## bimolecular gas-phase abstraction step CH3 + SiH(CH3)3 → CH4 + SiH(CH2)(CH3)2
ωB97M-V//ωB97X-D3(BJ) results
molar reaction enthalpy ΔrH at T = 298 K: -14.6 kJ/mol
reaction Gibbs free energy (T = 100 °C, p = 1 bar): -17.8 kJ/mol
reaction Gibbs free energy (T = 200 °C, p = 1 bar): -18.3 kJ/mol
reaction Gibbs free energy (T = 300 °C, p = 1 bar): -18.6 kJ/mol
reaction Gibbs free energy (T = 400 °C, p = 1 bar): -18.8 kJ/mol

## the gas-phase protolysis SiF2(CH3)2 + HF → SiF3CH3 + CH4
CCSD(T)//ωB97X-D3(BJ) results
molar reaction enthalpy ΔrH at T = 298 K: -151.9 kJ/mol

## gas-phase ligand-exchange reaction SiH2I2 + Ga(CH3)3 → SiHI2CH3 + GaH(CH3)2
ωB97M-V//ωB97X-D3(BJ) results
remark: not checked against measurements
molar reaction enthalpy ΔrH at T = 298 K: -25.4 kJ/mol
reaction Gibbs free energy (T = 100 °C, p = 1 bar): -26.7 kJ/mol
reaction Gibbs free energy (T = 200 °C, p = 1 bar): -27.4 kJ/mol
reaction Gibbs free energy (T = 300 °C, p = 1 bar): -28.3 kJ/mol
reaction Gibbs free energy (T = 400 °C, p = 1 bar): -29.2 kJ/mol

## gas-phase ligand-exchange reaction Pt(CH2CHCH2)2 + GeH4 → PtH(CH2CHCH2) + GeH3CH2CHCH2
r²SCAN-D4//ωB97X-D3(BJ) results
remark: not checked against measurements
molar reaction enthalpy ΔrH at T = 298 K: 123.4 kJ/mol

## gas-phase ligand-exchange reaction MoO2Cl2 + BBr3 → MoO2BrCl + BBr2Cl
r²SCAN-D4//ωB97X-D3(BJ) results
remark: not checked against measurements
molar reaction enthalpy ΔrH at T = 298 K: -15.2 kJ/mol

## gas-phase silylation NbH3Cp2 + Si2H6 → NbH2(SiH3)Cp2 + SiH4
PW6B95-D3(BJ)//ωB97X-D3(BJ) results
remark: not checked against measurements
molar reaction enthalpy ΔrH at T = 298 K: -52.4 kJ/mol

## protonolysis reaction ReCl5(g) + HI(g) → ReCl4I(g) + HCl(g)
r²SCAN-D4//ωB97X-D3(BJ) results
remark: the same calculation in ωB97M-V missed its lab check on transition metals' reaction enthalpies; strong spin-orbit coupling is left out
molar reaction enthalpy ΔrH at T = 298 K: -12.4 kJ/mol

## SiH(CH3)3 + SiF2 → CH3Si(CH3)2SiHF2 (insertion, gas phase)
ωB97M-V//ωB97X-D3(BJ) results
molar reaction enthalpy ΔrH at T = 298 K: -105.1 kJ/mol
reaction Gibbs free energy (T = 100 °C, p = 1 bar): -46.7 kJ/mol
reaction Gibbs free energy (T = 200 °C, p = 1 bar): -30.3 kJ/mol
reaction Gibbs free energy (T = 300 °C, p = 1 bar): -13.9 kJ/mol
reaction Gibbs free energy (T = 400 °C, p = 1 bar): 2.3 kJ/mol

## gas-phase ligand exchange Rh(MeCp)(chd) + AlCl3 → Rh(chd)Cl + Al(MeCp)Cl2, chd: 1,3-cyclohexadiene
PW6B95-D3(BJ)//ωB97X-D3(BJ) results
remark: not checked against measurements
molar reaction enthalpy ΔrH at T = 298 K: 125.1 kJ/mol

## the gas-phase addition Nb((CH3)3CN)(N(CH3)2)3 + SiH2Cl2 → Nb(SiH2ClNC(CH3)3)(N(CH3)2)3Cl
ωB97M-V//ωB97X-D3(BJ) results
remark: not checked against measurements
molar reaction enthalpy ΔrH at T = 298 K: -85.9 kJ/mol
reaction Gibbs free energy (T = 100 °C, p = 1 bar): -9.1 kJ/mol
reaction Gibbs free energy (T = 200 °C, p = 1 bar): 10.9 kJ/mol
reaction Gibbs free energy (T = 300 °C, p = 1 bar): 30.6 kJ/mol
reaction Gibbs free energy (T = 400 °C, p = 1 bar): 50.1 kJ/mol

## gas-phase reaction Ru(C2H5)Cp(CO)2 + Si(OH)(OSiH3)3 → Ru(C2H5)(OH)(CO)2 + Si(OSiH3)3(cyclo[CHCHCHCHCH]), second reactant: a molecular model of a lone silanol; surface modeled: silica
PW6B95-D3(BJ)//ωB97X-D3(BJ) results
remark: not checked against measurements
molar reaction enthalpy ΔrH at T = 298 K: 264.1 kJ/mol

## protonolysis reaction Hf(CH3O)3(NH2)(g) + NH3(g) → Hf(CH3O)2(NH2)2(g) + CH3OH(g)
PW6B95-D3(BJ)//ωB97X-D3(BJ) results
remark: the same calculation in ωB97M-V missed its lab check on transition metals' reaction enthalpies
molar reaction enthalpy ΔrH at T = 298 K: 74.9 kJ/mol

## gas-phase ligand exchange Ru(CH3)Cp(CO)2 + AlCl3 → Ru(CH3)Cl(CO)2 + AlCpCl2
r²SCAN-D4//ωB97X-D3(BJ) results
remark: not checked against measurements
molar reaction enthalpy ΔrH at T = 298 K: 151.3 kJ/mol

## gas-phase protolysis Ru(C2H5)Cp(CO)2 + CH3SH → Ru(CH3S)Cp(CO)2 + C2H6
r²SCAN-D4//ωB97X-D3(BJ) results
remark: the same calculation in ωB97M-V missed its lab check on transition metals' reaction enthalpies
molar reaction enthalpy ΔrH at T = 298 K: -79.7 kJ/mol

## gas-phase ligand-exchange reaction TiHCl3 + AlH3 → TiH2Cl2 + AlH2Cl
PW6B95-D3(BJ)//ωB97X-D3(BJ) results
remark: not checked against measurements
molar reaction enthalpy ΔrH at T = 298 K: 34.3 kJ/mol

## gas-phase ligand exchange Hf(N(CH3)2)4 + AlH(CH3)2 → HfH(N(CH3)2)3 + Al(N(CH3)2)(CH3)2
ωB97M-V//ωB97X-D3(BJ) results
remark: not checked against measurements
molar reaction enthalpy ΔrH at T = 298 K: -4.2 kJ/mol
reaction Gibbs free energy (T = 100 °C, p = 1 bar): 0.7 kJ/mol
reaction Gibbs free energy (T = 200 °C, p = 1 bar): 0.9 kJ/mol
reaction Gibbs free energy (T = 300 °C, p = 1 bar): 0.8 kJ/mol
reaction Gibbs free energy (T = 400 °C, p = 1 bar): 0.6 kJ/mol

## reaction CuI(g) + SiHCl3(g) → Cu(SiCl3)(g) + HI(g)
PBE0-D3(BJ)//ωB97X-D3(BJ) results
remark: not checked against measurements
molar reaction enthalpy ΔrH at T = 298 K: 87.6 kJ/mol

## the gas-phase oxidative addition IrH(CO)3 + HI → IrH2I(CO)3
r²SCAN-D4//ωB97X-D3(BJ) results
remark: the same calculation in ωB97M-V missed its lab check on transition metals' reaction enthalpies; the path may end in a higher isomer of the product
molar reaction enthalpy ΔrH at T = 298 K: -130.1 kJ/mol

## the gas-phase addition VOCl3 + Si2H6 → V(SiH3O)(SiH3)Cl3
PBE0-D3(BJ)//ωB97X-D3(BJ) results
remark: not checked against measurements; a species has a lower, rearranged form
molar reaction enthalpy ΔrH at T = 298 K: -22.8 kJ/mol

## gas-phase ligand exchange WH2Cp2 + AlI3 → WHCp2I + AlHI2
PW6B95-D3(BJ)//ωB97X-D3(BJ) results
remark: not checked against measurements
molar reaction enthalpy ΔrH at T = 298 K: 48.4 kJ/mol

## gas-phase abstraction Ti(N(CH3)2)3Cp + CH3 → Ti(CH3NCH2)(N(CH3)2)2Cp + CH4
r²SCAN-D4//ωB97X-D3(BJ) results
remark: the same calculation in ωB97M-V missed its lab check on transition metals' reaction enthalpies
molar reaction enthalpy ΔrH at T = 298 K: -66.4 kJ/mol

## protonolysis reaction Nb(CH3)3Cl2(g) + CH3OH(g) → Nb(CH3O)(CH3)2Cl2(g) + CH4(g)
PW6B95-D3(BJ)//ωB97X-D3(BJ) results
remark: the same calculation in ωB97M-V missed its lab check on transition metals' reaction enthalpies
molar reaction enthalpy ΔrH at T = 298 K: -173.2 kJ/mol

## the gas-phase oxygen transfer Rh(C2H4)2(acac) + N2O → RhO(C2H4)2(acac) + N2, acac: acetylacetonate
PW6B95-D3(BJ)//ωB97X-D3(BJ) results
remark: the same calculation in ωB97M-V missed its lab check on transition metals' reaction enthalpies
molar reaction enthalpy ΔrH at T = 298 K: -11.2 kJ/mol

## gas-phase protonolysis of the Rh–Cp bond in CpRh(CO)2 by HBr, giving RhBr(CO)2 + CpH
r²SCAN-D4//ωB97X-D3(BJ) results
remark: the same calculation in ωB97M-V missed its lab check on transition metals' reaction enthalpies
molar reaction enthalpy ΔrH at T = 298 K: 81.9 kJ/mol

## protonolysis reaction SiHClI2(g) + HCl(g) → SiCl2I2(g) + H2(g)
CCSD(T)//ωB97X-D3(BJ) results
molar reaction enthalpy ΔrH at T = 298 K: -71.6 kJ/mol

## protonolysis reaction Si(CH3)4(g) + CH3SH(g) → Si(CH3)3(SCH3)(g) + CH4(g)
ωB97M-V//ωB97X-D3(BJ) results
molar reaction enthalpy ΔrH at T = 298 K: -63.3 kJ/mol
reaction Gibbs free energy (T = 100 °C, p = 1 bar): -61.5 kJ/mol
reaction Gibbs free energy (T = 200 °C, p = 1 bar): -60.3 kJ/mol
reaction Gibbs free energy (T = 300 °C, p = 1 bar): -59.0 kJ/mol
reaction Gibbs free energy (T = 400 °C, p = 1 bar): -57.6 kJ/mol

## the gas-phase oxidative addition PtCl2(CO)2 + GeH4 → PtH(GeH3)Cl2(CO)2
ωB97M-V//ωB97X-D3(BJ) results
remark: this method missed its lab check on transition metals' reaction enthalpies
molar reaction enthalpy ΔrH at T = 298 K: 19.2 kJ/mol
reaction Gibbs free energy (T = 100 °C, p = 1 bar): 67.3 kJ/mol
reaction Gibbs free energy (T = 200 °C, p = 1 bar): 80.8 kJ/mol
reaction Gibbs free energy (T = 300 °C, p = 1 bar): 94.3 kJ/mol
reaction Gibbs free energy (T = 400 °C, p = 1 bar): 107.6 kJ/mol

## gas-phase addition of H2S to OsO4 to form OsO3(OH)(SH)
CCSD(T)//ωB97X-D3(BJ) results
remark: not checked against measurements
molar reaction enthalpy ΔrH at T = 298 K: 51.5 kJ/mol

## gas-phase [Cu(iPr-amd)] + NH2 ⟶ [Cu(CH3CH(CH3)NC(CH2)NCH(CH3)CH3)] + NH3, iPr-amd: N,N'-diisopropylacetamidinate
PW6B95-D3(BJ)//ωB97X-D3(BJ) results
remark: the same calculation in ωB97M-V missed its lab check on transition metals' reaction enthalpies
molar reaction enthalpy ΔrH at T = 298 K: -46.5 kJ/mol

## gas-phase protolysis Ru(CH2CHCH2)2(cod) + CH3OH → Ru(CH2CHCH2)(CH3O)(cod) + CH3CHCH2, cod: 1,5-cyclooctadiene
r²SCAN-D4//ωB97X-D3(BJ) results
remark: the same calculation in ωB97M-V missed its lab check on transition metals' reaction enthalpies
molar reaction enthalpy ΔrH at T = 298 K: 44.8 kJ/mol

## the gas-phase ligand exchange Ti(CH3)Cl3 + AlI3 → Ti(CH3)Cl2I + AlClI2
PW6B95-D3(BJ)//ωB97X-D3(BJ) results
remark: not checked against measurements
molar reaction enthalpy ΔrH at T = 298 K: 3.6 kJ/mol

## protonolysis reaction Hf(OH)3I(g) + H2O(g) → Hf(OH)4(g) + HI(g)
PBE0-D3(BJ)//ωB97X-D3(BJ) results
remark: the same calculation in ωB97M-V missed its lab check on transition metals' reaction enthalpies
molar reaction enthalpy ΔrH at T = 298 K: 34.0 kJ/mol